Formula & System & Functional & Remark & Result \\
\hline
substitutional I at the Si site 5.1 Å below the Si/Ti-terminated Ti5Si3(0001) surface & - & RPBE on rescaled rev-vdW-DF2 geometries & the same calculation in rev-vdW-DF2 missed its lab check on pure metals; run without spin, though it may be magnetic & energy to replace one silicon atom with iodine, referred to gaseous HI less half a molecule of H2 and to solid silicon 3.07 eV \\
a-GaZnO (Ga:Zn = 1:2) & O atom (of a hydroxyl; neighbours Ga at 1.87 Å (which has 4 O), Zn at 2.08 Å (4 O), Zn at 2.20 Å (4 O); H at 0.974 Å; 0.97 Å from the defect) at interstitial H (charge +1; as a hydroxyl; nearest metals Zn at 2.5 Å, Ga at 2.5 Å, Zn at 2.6 Å, Zn at 2.9 Å and Zn at 3.1 Å) & LAK with a full core hole on r²SCAN geometries & such values missed their lab check; a learned potential made the glass & O K-edge XANES onset shift (same atom, with defect minus without) 1.85 eV; O K-edge absorption centroid shift relative to the same atom without the defect 0.98 eV \\